Calculated properties

rev-vdW-DF2 gives the loss of one F atom from adsorbed POF3 to the Rh(211) surface, leaving PF2O* and F* a r(P···F) of the scissile bond in the transition structure of 1.93 Å, a ν_imag of the transition state (magnitude, slab frozen) of 116 cm^-1, a net Bader charge of the adsorbate at the transition state of -0.94 e and a ZPE correction to the forward barrier of -0.04 eV.